Calculated properties

Q: What does RPBE//rev-vdW-DF2 give for the elementary step *PF → *F + *P on the Al/Ni-terminated (110) surface of NiAl (remark: not checked against measurements)?
A: The reaction energy E_rxn, non-interacting separate adsorbates is -0.66 eV.

Task: estimate the detailed balance with unit sticking on r²SCAN+rVV10//rev-vdW-DF2 result for TiBr4 adsorbed on N/Ti-terminated TiN(100) (remark: the same calculation in rev-vdW-DF2 missed its lab check on binding energies).
Answer: log10(k_des/s⁻¹) at 200 °C -27.4, log10(k_des/s⁻¹) at 300 °C -19.5 and log10(k_des/s⁻¹) at 400 °C -14.0

Task: estimate the LAK on r²SCAN geometries result for an In atom (bonded to 5 O; to 6 O without the defect; 3.77 Å from the defect) at an O vacancy holding one H (charge -1; as H on metal; the missing O was bonded to 1 In and 2 Zn; nearest metals Zn at 1.9 Å, Zn at 2.2 Å, In at 2.4 Å, In at 2.8 Å and Zn at 3.1 Å) in amorphous mixed oxide of indium, gallium and zinc in the atomic proportions 2:1:3 (remark: such values missed their lab check, which had only other elements; a learned potential made the glass; it may ionize in a larger cell; metals trap two of the electrons, and in HSE06 such forms are almost never as stable as charge +1).
Answer: C_Q (e²qQ/h) of ¹¹⁵In -211 MHz

Task: estimate the r²SCAN + one-dimensional multiphonon theory with HSE06 coupling result for As on Si's site next to interstitial H in alpha-quartz SiO2 [P3221] (net spin 1 μB at charge +1 and 0 μB at charge 0, in a metastable form at charge 0) (remark: one charge is never the lowest (negative U); depends on where the coupling is taken; such values missed their lab check badly, and real capture can be far faster).
Answer: direct nonradiative multiphonon hole capture cross section at room temperature, initial charge state 0 5.9e-15 cm²

Q: What does PBEsol on rescaled r²SCAN geometries (VASP) give for P on Ge's site at the coherent twin boundary on (111) in Ge [Fd-3m] (charge 0, with its carrier, as in a heavily doped crystal, relative to its site in the bulk) (remark: not checked against measurements)?
A: The E_site at d = 1.2 Å from the fault center (hexagonal layer) is -0.029 eV and the E_seg (cubic stacking, 2.1 Å from the fault midplane) is -0.029 eV.

Q: What does r²SCAN+rVV10 give for Mo adatom on a free-standing 1T-PtSe2 monolayer containing a single top-layer Se vacancy (binding site reached from above the sheet) (remark: this method missed its lab check)?
A: The Δz from the sheet mid-plane (positive upward) is 1.19 angstrom.

Q: What does r²SCAN give for an H atom (of a hydroxyl; nearest O at 0.987 and 1.69 Å; its O has Ga at 1.87 Å (which has 4 O), Zn at 1.98 Å (4 O)) at interstitial H (charge +1; as a hydroxyl; nearest metals Zn at 2.4 Å, Ga at 2.4 Å, In at 2.4 Å, Ga at 2.8 Å and In at 2.8 Å) in amorphous In-Ga-Zn oxide (In:Ga:Zn = 1:2:1) (remark: such values missed their lab check, which had only other elements; a learned potential made the glass)?
A: The ²H quadrupolar coupling constant (C_Q) is 0.219 MHz and the EFG asymmetry parameter η is 0.12.

Task: estimate the ωB97M-V//ωB97X-D3(BJ) result for the NCC⁻ + N dissociation channel of isolated C2N2⁻ (parent molecule: cyanogen) (remark: not checked against measurements).
Answer: D(0 K) 6.18 eV

Q: What does harmonic transition-state theory on optB88-vdW//rev-vdW-DF2 give for the reaction Ti(CH3)2Cp2* → Ti(CH3)Cp2* + CH3* on Si-terminated C49-TiSi2(021) (axes a < c < b) (remark: the same calculation in rev-vdW-DF2 missed its lab check on barriers; only an estimate, as no saddle converged)?
A: The decadic logarithm of the forward rate coefficient in s⁻¹ at 200 °C is 8.4, the decadic logarithm of the forward rate coefficient in s⁻¹ at 300 °C is 9.0, the decadic logarithm of the forward rate coefficient in s⁻¹ at 400 °C is 9.4, the log10(k_rev/s⁻¹) at 300 °C, per site at unit coverages is 3.8 and the log10 of the reactive sticking coefficient at 300 °C is 0.0.

Task: estimate the RPBE result for Co in the symmetric tilt Σ3(112)/[1-10] GB of fcc Cu (0.63 nm² per solute atom) (remark: only its sign in r2SCAN was checked against measurements).
Answer: Rice-Wang ΔW_sep per solute, most favorable free-surface site on either side of the fracture (< 0 embrittling) 0.00 eV

Task: estimate the ωB97M-V//ωB97X-D3(BJ) result for the gas-phase bond fission of TiH3 yielding TiH2 + H (remark: not checked against measurements).
Answer: bond dissociation energy at 0 K 2.52 eV

Task: estimate the r²SCAN+rVV10 result for the reaction N-H* + MoO2Cl2 → N-MoO2Cl* + HCl at a full inhibitor layer of trichloro(propyl)silane (bound by Si(nPr)Cl3 + H* → SiC3H7Cl2* + HCl; 2.6 per nm²) on amorphous Si3N4 surface with 4.3 NH2 nm⁻² and 4.3 NH nm⁻² (in-plane cell area 1.16 nm²) (remark: not checked against measurements; its edge-sharing tetrahedra may be unusually reactive; one patch of a glass that a learned potential made; the slab has a lower form).
Answer: ΔE_rxn (separated reactants → separated products) 0.57 eV

Q: What does HISS give for an O vacancy in amorphous In-Ga oxide (In:Ga = 2:1) (remark: a learned potential made the glass; not checked against measurements)?
A: The standard deviation among sites of the lowest single-hop migration barrier of the vacancy, charge state +2 is 0.43 eV.

Task: estimate the r²SCAN+rVV10 result for Y,F-codoped t-HfO2 (P42/nmc) with 6.25% Y on the cation sublattice and 3.12% F on the anion sublattice (relaxed lattice parameters and positions (zero stress), one Hf30Y2O62F2 SQS, no configurational averaging) (remark: not checked against measurements; the tetragonal cell is distorted, and is tetragonal only on average; the atoms moved further after the cell was relaxed, which leaves some stress).
Answer: short lattice constant of the pseudocubic cell 5.075 angstrom, intermediate edge length of the pseudocubic cell 5.081 angstrom and pseudocubic long-axis length 5.183 angstrom

Task: estimate the r²SCAN+rVV10 result for a freestanding (-101)-oriented monoclinic HfO2 (P21/c) thin film with a thickness of 8 cation layers (surface loading of 1 NH3 for every 35 Å² of each face) (remark: not checked against measurements; sensitive to the arrangement of H).
Answer: deviation of the cation interplanar spacing d_7,8 from its bulk value (planes indexed from the higher-vacuum-level surface) -5.9 %

Q: What does HISS give for one N atom replacing one O atom in amorphous In-Ga-Zn oxide (In:Ga:Zn atomic ratio 1:1:2) (O site, defect-free cell: d(O–Ga) = 1.92 Å, d(O–Zn) = 1.94, 2.03 Å, d(O–In) = 2.20 Å) (remark: a learned potential made the glass; not checked against measurements, and a related check on crystals missed; one site in one model)?
A: The V_O filling energy per ½N2 (charge 0 vacant, -1 occupied, ε_F at the CBM, negative if energy is released) is -0.82 eV and the V_O filling energy per ½N2 (charge +2 vacant, -1 occupied, ε_F at the CBM, negative if energy is released) is -1.32 eV.

Task: estimate the r²SCAN+rVV10 result for a gain peak (mostly the rock of CH3 bonded to N; the lower in wavenumber of 2 such) in the infrared difference spectrum (after less before, reacting groups only, field normal to the surface, 20 cm-1 line width) of the step SiMe3(NMe2) → SiMe3* + NMe2* on clean α-Al2O3(0001) surface (1.4 nm² per periodic cell) (remark: not checked against measurements; the product may have lower forms).
Answer: per-cell gain in infrared absorption intensity, given as that of one equally tall line 4.0 km/mol

Q: What does r²SCAN+rVV10 give for tetragonal ZrO2:Lu,Nb (P42/nmc, 6.25% Lu and 6.25% Nb relative to all cations) (relaxed lattice parameters and positions (zero stress), one Zr28Lu2Nb2O64 SQS, no configurational averaging)?
A: The crystal volume per cation-sublattice site is 33.65 Å^3.

Q: What does r²SCAN give for Cu solute at the bcc Mo Σ7 (321)[-111] STGB (taking the place of molybdenum atoms, 5.38 solute atoms per square nanometre)?
A: The minimum Cu–Mo separation is 2.43 angstrom, the d_min(Cu-Cu) is 2.73 angstrom, the q_Bader(Cu solute) is -0.54 e and the expansion normal to the boundary relative to the clean boundary is -0.29 angstrom.

Task: estimate the RPBE on r²SCAN geometries result for random bcc W0.5V0.5 at a shear displacement of b/2 on the (110) plane (b = 1/2[1-11]) (solute atoms not allowed to segregate) (remark: not checked against measurements).
Answer: generalised stacking-fault energy (GSFE) 1219 mJ/m²

Task: estimate the rev-vdW-DF2 result for NiSi(111) slab with Ni/Si termination and a NO adsorbate layer (slab cell with a surface area of 1.16 nm²) (remark: not checked against measurements; the surface itself rearranges).
Answer: E_ads per adsorbate at 3.5 nm⁻² (average, negative = bound) -2.78 eV, E_ads per adsorbate at 4.3 nm⁻² (average, negative = bound) -2.74 eV, E_ads per adsorbate at 5.2 nm⁻² (average, negative = bound) -2.53 eV, E_ads per adsorbate at 6.9 nm⁻² (average, negative = bound) -2.26 eV and E_ads per adsorbate at 8.6 nm⁻² (average, negative = bound) -2.02 eV

Task: estimate the r²SCAN+rVV10 result for a tetragonal BaTiO3(001) film (space group P4mm) between two short-circuited RuO2-terminated SrRuO3(001) electrodes (17 cation planes thick, ending in BaO, cubic perovskite SrRuO3 strained to fit the film, abrupt single-domain model, with Pb in place of all the outermost cations at its top interface, polarized away from the top interface, at the interface that the polarization points away from) (remark: not checked against measurements).
Answer: distance between the film's outermost cation plane and the first electrode plane 2.10 angstrom, out-of-plane buckling of the electrode's atomic layer adjacent to the film 0.06 angstrom, net Bader charge on the half of the electrode adjacent to the interface -0.65 e/nm², average net Bader charge of the outermost O in the film -1.13 e and maximum protrusion of film oxygen beyond the film's outermost cations 0.11 angstrom

Task: estimate the r²SCAN result for a Ga atom (neighbours O at 1.82, 1.85, 1.88 and 1.96 Å; nearest metal In at 2.94 Å; 2.52 Å from the defect) at interstitial H (charge +1; as a hydroxyl; nearest metals Zn at 2.4 Å, Ga at 2.5 Å, Ga at 2.6 Å, In at 2.8 Å and In at 3.0 Å) in low-density a-InGaZnO4 (ρ = 4.75 g/cm³) (remark: such values missed their lab check; a learned potential made the glass; includes a lasting rearrangement of the glass).
Answer: nuclear quadrupole coupling constant C_Q of ⁷¹Ga 21.6 MHz and EFG asymmetry parameter η 0.57

Q: What does r²SCAN give for an isolated [100] nanowire with a diameter of 0.62 nm, made of NbAs [I41md] (6 atoms per unit cell, composition Nb3As3, T = 300 K, transport along the wire axis) (remark: not checked against measurements)?
A: The G_ball is 5.00 G₀, the area-normalized ballistic conductance is 1.26 ×10¹⁵ S/m², the ratio of ballistic conductance per cross-sectional area to that of the bulk is 25.0 and the fraction of bulk conductivity at the same constant scattering time is 27.3.

Task: estimate the PBE0-D3(BJ)//ωB97X-D3(BJ) result for the product complex of the gas-phase reaction Hf(CH3)2Cp2 + SiH(NH2)3 → HfH(CH3)Cp2 + Si(CH3)(NH2)3 (singlet; second reactant: a molecular model of a hydride on nitride; surface modeled: silicon nitride) (remark: not checked against measurements).
Answer: H_rel (298 K, separated reactants as zero) -60.2 kJ/mol

Task: estimate the PBEsol (partly with r²SCAN force constants) + T-matrix and Boltzmann transport result for the Sb_B defect in zinc-blende BAs ([defect] = 1×10²⁰ cm⁻³, q = +2, ignoring scattering from mobile carriers) (remark: the same calculation in r2SCAN missed its lab check on dopants that give free carriers; from a small supercell, whose images affect the defect strongly).
Answer: mean inverse phonon lifetime at 1.5 THz from the defect mass difference alone 0.72 ns⁻¹, mean inverse phonon lifetime at 2 THz from the defect mass difference alone 3.1 ns⁻¹, mean inverse phonon lifetime at 3 THz from the defect mass difference alone 53 ns⁻¹, mean inverse phonon lifetime at 4 THz from the defect mass difference alone 95 ns⁻¹, mean inverse phonon lifetime at 6 THz from the defect mass difference alone 32 ns⁻¹ and mean inverse phonon lifetime at 8 THz from the defect mass difference alone 43 ns⁻¹

Q: What does r²SCAN+rVV10 give for the reaction [C4H7O]* + HfCp2Me2 → Me* + [C4H7O]Hf(C5H5)2Me* (HfCp2Me2 = bis(cyclopentadienyl)dimethylhafnium) at a full inhibitor layer of butanal (bound by butanal → C4H7O* + ½ H2; 4.0 per nm²), less one molecule per cell, on bare W(110) (1.48 nm² cell)?
A: The reacting Hf-O distance at the transition state is 2.74 angstrom, the reacting Hf-C distance at the transition state is 3.12 angstrom, the reacting C-W distance at the transition state is 2.34 angstrom and the reacting O-W distance at the transition state is 2.25 angstrom.

Q: What does RPBE//rev-vdW-DF2 give for the reaction Al(CH3)3Cl* → Al(CH3)2Cl* + CH3* on Al/Ir-terminated IrAl(110) (remark: this method puts whole depositions too far uphill)?
A: The reaction energy E_rxn, non-interacting separate adsorbates is -1.14 eV.

Q: What does rev-vdW-DF2 give for an α-In2Se3 homobilayer in the AcBbA BcCaB configuration with both tetrahedrally coordinated sides at the interface (stacking listed bottom to top, anions in uppercase, symmetric dual-gate doping, electronic temperature 300 K, fixed atomic positions) (remark: not checked against measurements)?
A: The fraction of holes in layer 1 from the bottom at p = 3×10¹³ cm⁻² is 0.49, the fraction of holes in layer 2 from the bottom at p = 3×10¹³ cm⁻² is 0.51, the fraction of holes in layer 1 from the bottom at p = 1×10¹³ cm⁻² is 0.47, the fraction of holes in layer 2 from the bottom at p = 1×10¹³ cm⁻² is 0.53, the fraction of holes in layer 1 from the bottom at p = 0.3×10¹³ cm⁻² is 0.44 and the fraction of holes in layer 2 from the bottom at p = 0.3×10¹³ cm⁻² is 0.56.

Task: estimate the HSE06 result for the K_W defect in tungstenite (WS2) [P63/mmc].
Answer: minimum K–S interatomic distance in charge state 0 2.58 angstrom, K dopant offset from the lattice site at q = 0 0.46 angstrom, minimum K–S interatomic distance in charge state -1 2.62 angstrom, K dopant offset from the lattice site at q = -1 0.25 angstrom, minimum K–S interatomic distance in charge state -2 2.65 angstrom and K dopant offset from the lattice site at q = -2 0.03 angstrom

Task: estimate the ωB97M-V//ωB97X-D3(BJ) result for the gas-phase dissociative ionization e⁻ + c-C4H7F → C4H6F (SMILES F[C]1CCC1) + H⁺ + 2 e⁻ (parent molecule: fluorocyclobutane).
Answer: thermodynamic threshold energy at 0 K 17.67 eV

Q: What does ωB97M-V/SMD//B3LYP-D4 give for aqueous-phase, H2PO4⁻-mediated Si–N hydrolysis of the SiN_x cluster model SiF3-N(SiH3)2 (extra explicit waters: 3, etchant: 1 M, mechanism: associative) (remark: this method missed its lab check)?
A: The Int3 adduct free energy vs. free reactants (25 °C) is -10.8 kJ/mol, the relative Gibbs energy of TS4 (hydrogen transfer, 25 °C, separated reactants taken as zero) is 19.2 kJ/mol, the ΔG of adduct intermediate IM4 with respect to the separate reactants at 25 °C is 8.1 kJ/mol and the relative Gibbs energy of the post-reaction complex (25 °C, separated reactants as zero) is -31.4 kJ/mol.